Simulation summary

Calculations on a single Bi adatom on a MoTe2 monolayer with r2SCAN+rVV10 yield a nearest-neighbor Te distance at the lowest-energy site of 3.57 Å, a height above the topmost atom of the clean surface at the most stable adsorption site of 2.93 Å, a net Bader charge at the lowest-energy adsorption site of 0.08 e and a magnitude of the adatom's Hirshfeld magnetic moment (spin only) at the lowest-energy site of 2.37 μ_B.